DFT results

crystal	symmetry	case	functional	remark	result
MgO(100) surface, no adsorbates or surface termination groups	-	reaction SiMe3(NMe2) → SiMe3* + NMe2* (dissociative adsorption), periodic surface cell, 1.41 nm²	r2SCAN+rVV10	the saddle covers only part of the step	zero-point vibrational energy (ZPVE) correction to the barrier height, measured from the adsorbed state -0.04 eV; ZPE correction to the transition state energy, referenced to the separated reactants -0.05 eV
Y–O bond cleavage in Y(OH)F(H2O)-OY(OH)2(H2O) (a cluster model of Y2O3) by F⁻ in aqueous solution	-	extra explicit H2O: 3, etchant: 1 mol/L, path: alternative to lowest found, mechanism: metal binds incoming group first	LC-ωPBE-D3(BJ)/SMD//B3LYP-D4	this method missed its lab check; the metal has fewer neighbors than in many solids, so may react far more easily than its film; the metal may hold too few waters; ωB97M-V's barriers on metals are below measured ones; forms with a further bridge, which can be much lower, were left out	Gibbs free energy barrier at 25 °C (largest rise from the reactants or any preceding minimum) 47.4 kJ mol⁻¹
gas-phase dissociative electron attachment e⁻ + GeMeI2 → GeI2⁻ + CH3	-	-	r2SCAN-D4//ωB97X-D3(BJ)	not checked against measurements	thermochemical threshold at 0 K -0.56 eV
single iridium adatom on the (110) surface of molybdenum with half a monolayer of oxygen ordered (2×1) in threefold hollow sites	-	-	RPBE	the same calculation in r2SCAN+rVV10 missed its lab check on metal adatoms; the adatom is metastable, as it's lower once it enters or rearranges the surface	adsorption energy relative to the free atom (negative = bound) -4.993 eV
gaseous RhI3⁻	-	quartet, anion of: rhodium triiodide	ωB97X-D3(BJ)	a ground state's spin is unsure	Rh Hirshfeld charge 0.22 e; Hirshfeld charge per I atom -0.41 e; unpaired spin population on rhodium from Hirshfeld analysis 2.24; Hirshfeld spin population on each I atom 0.25
InGaZnO4	P2/m	Co on Ga's site, Ga and Zn ordered in rows, charge 0, spin 2, about Cs symmetry, nucleus: O with 1 Ga at 1.88 Å, 2 Zn at 1.97 Å and 1 Co at 2.16 Å, 2.16 Å from the atom with the most spin	PBEsol on HSE06 geometries	-	¹⁷O hyperfine coupling (A_xx + A_yy + A_zz)/3 -9.22 MHz; oxygen-17 anisotropic hyperfine constant b, defined by A∥ = a + 2b -3.99 MHz; atomic spin population (Voronoi partitioning) 0.085 electrons
metallic rhodium (Rh)	Fm-3m	free-standing (111) nanofilm (thickness 0.88 nm), thickness 4 ML, temperature 300 K, current direction [10-1], resolved by atomic-sphere weights	DFT (r2SCAN)	its moments are unsure	relative contribution of atomic layer 1 from the top to the ballistic conductance 26.4 %; relative contribution of atomic layer 2 from the top to the ballistic conductance 23.6 %
the gas-phase reaction Hf(OtBu)4 + H2O → Hf(OH)(OtBu)3 + tBuOH	-	-	ωB97M(2)//PBE0-D3(BJ)	not checked against measurements; the saddle lies below the separated products; the reactants first form a complex; the barrier from the reactants' complex may be much higher	enthalpy of activation, ΔH‡, at T = 298 K for a single step, with separated reactants as the zero of enthalpy -11.7 kJ mol⁻¹
gas-phase dissociative ionization e⁻ + SnHEt2 → SnHEt⁺ + C2H5 + 2 e⁻	-	-	ωB97M-V//ωB97X-D3(BJ)	not checked against measurements	thermochemical threshold at 0 K 9.38 eV
non-crystalline In–Ga–Zn oxide with [In]:[Ga]:[Zn] = 3:1:1	-	O atom (neighbours In at 2.08 Å (which has 5 O), In at 2.20 Å (5 O), In at 2.26 Å (6 O), Zn at 2.43 Å (5 O); 2.67 Å from the defect) at interstitial H (charge -1; as H on metal; nearest metals In at 1.8 Å, Zn at 1.9 Å, Ga at 2.7 Å, In at 2.9 Å and In at 3.3 Å)	r2SCAN ΔSCF	not checked against measurements; a learned potential made the glass; usually not the lowest form at this charge; without the cell's charged background, about 0.2 eV higher per unit of positive charge	E_B(O 1s) − ⟨E_B(O 1s, defect-free film)⟩ -0.70 eV
sapphire (aluminium oxide)	-	H atom occupying an O lattice site	hybrid DFT (HSE06)	-	nearest-neighbour H–Al distance, charge state +1 1.91 angstrom; displacement of H from the lattice site in charge state +1 0.11 angstrom; nearest-neighbour H–Al distance, charge state -1 1.63 angstrom; displacement of H from the lattice site in charge state -1 1.78 angstrom
P + Ru system (two neutral atoms in free space)	-	state: lowest found, energy reference: free atoms	scalar-relativistic PBE0	not checked against measurements	interaction potential at an internuclear distance of 1.1 Å 60.15 eV; interaction potential at an internuclear distance of 1.2 Å 35.97 eV; interaction potential at an internuclear distance of 1.3 Å 20.79 eV; interaction potential at an internuclear distance of 1.4 Å 11.24 eV; interaction potential at an internuclear distance of 1.5 Å 5.214 eV; interaction potential at an internuclear distance of 1.6 Å 1.466 eV
the gas-phase reaction LaCp3(CO) → LaCp3 + CO	-	-	a collision-limit estimate on r2SCAN-D4//PBE0-D3(BJ)	not checked against measurements	log10 k_∞ (s⁻¹), upper bound, 200 °C 12.0; log10 k_∞ (s⁻¹), upper bound, 300 °C 12.9
Na + Xe system (two neutral atoms in free space)	-	lowest electronic state located, positive if the negative end points away from Xe	scalar-relativistic r2SCAN	-	electric dipole moment at an internuclear distance of 3.25 Å 2.01 D; electric dipole moment at an internuclear distance of 3.5 Å 1.49 D; electric dipole moment at an internuclear distance of 3.75 Å 1.04 D
OH-terminated α-cristobalite SiO2(101) bearing 4.9 single Si–OH groups per square nanometer	-	surface O atom (bonded to H and Si, and to Zr of the adsorbate; 0.3 Å below the adsorbate-free surface's top heavy atom) beside intact adsorbed ZrCl4, adsorbed at an areal density of 0.61/nm²	r2SCAN+rVV10	-	oxygen–hydrogen bond length 0.97 angstrom; oxygen–silicon bond length 1.66 angstrom; distance from surface O to the bonded Zr atom of the adsorbate 2.52 angstrom
amorphous ternary oxide containing gallium and zinc in a mole ratio of 1 to 1	-	O atom (bonded to 1 Ga and 2 Zn at 1.80 to 1.93 Å) (the lower in coupling of 2 such), no defects, quench #1	HSE06 on r2SCAN geometries	such values missed their lab check; a learned potential made the glass	¹⁷O quadrupolar coupling constant C_Q 4.85 MHz